r2SCAN+rVV10 run on C17H10ClN3O2 (space group P-1) finished: volume per atom = 9.8 A^3/atom